Calculated properties

Sr4YSc7O16 in Pm (at 4 GPa) was studied in r2SCAN, where its maximum first-shell Sc–neighbour separation r_max equals 2.177 angstrom and its volumetric change equals -2.502 %.
Ti2VSi3 in Amm2 (at 12 GPa) was studied in PBEsol (remark: without LO-TO splitting), where its top zone-centre optical mode equals 451 cm⁻¹.
TaSnSi2CGe3 in Cm was studied in HSE06, where its lowest ω_opt(Γ) (< 0 if imaginary) equals 50.14 cm⁻¹.
Within HSE12s, VNi in P21/m (-1.6% uniaxial strain along [010]) (remark: without LO-TO splitting) is found to have a top zone-centre optical mode of 316 cm⁻¹.
RbSr2O6At in R-3 was studied in PET-MAD-S 1.6 (machine-learned potential), where its B0 equals 47 GPa.
Within PBEsol, HfPtSi in Imm2 is found to have a B0 of 198 GPa.
ZrPd3Si2 in P6/mmm was studied in BEEF-vdW, where its lowest ω_opt(Γ) (< 0 if imaginary) equals -46.94 cm⁻¹.
Within HSE06, MoSi2-type Au2Al is found to have a volume per atom of 16.4 Å³ per atom.